{"compound": "α-cristobalite SiO2(101) with 4.9 NH2 per nm²", "system": "etch step (*O)SiF3 + HF(g) → *OH + SiF4(g) (HF breaking the last Si-O back bond; once the site has reacted with 2 HF), 1.63 nm² cell", "method": "transition-state theory on r²SCAN+rVV10", "remark": "this method missed its lab check on barriers; the surface is metastable, as it has a lower form", "log₁₀ of the barrier-crossing rate (s⁻¹ per free site) from the gas phase at 250 °C and 1 Torr": -1.1, "log₁₀ of the barrier-crossing rate (s⁻¹ per free site) from the gas phase at 600 °C and 1 Torr": 0.2, "base-10 logarithm of the first-order rate constant in s⁻¹ for reaction of the adsorbed reactant at 25 °C": -6.4, "base-10 logarithm of the first-order rate constant in s⁻¹ for reaction of the adsorbed reactant at 250 °C": 1.7, "base-10 logarithm of the first-order rate constant in s⁻¹ for reaction of the adsorbed reactant at 600 °C": 6.0}
{"compound": "otherwise hydrogen-terminated Ge(001) 2x1 surface", "system": "reaction GeH3CH3(g) → GeH2CH3* + H* (dissociative adsorption) at the two atoms of one dimer (bare Ge and bare Ge), 2.56 nm² surface cell", "method": "transition-state theory on HSE06-D3(BJ)//r²SCAN+rVV10", "remark": "r2SCAN+rVV10 missed its lab check on barriers", "log10 r (r in s⁻¹ per free site), from the gas phase at 1 Torr and 300 °C": 1.3, "log10 r (r in s⁻¹ per free site), from the gas phase at 1 Torr and 400 °C": 1.4, "log10 r (r in s⁻¹ per free site), from the gas phase at 1 Torr and 500 °C": 1.4, "log₁₀ of the first-order rate constant for reaction from the adsorbed state, in s⁻¹, at 300 °C": 6.8, "log₁₀ of the first-order rate constant for reaction from the adsorbed state, in s⁻¹, at 400 °C": 7.6, "log₁₀ of the first-order rate constant for reaction from the adsorbed state, in s⁻¹, at 500 °C": 8.2}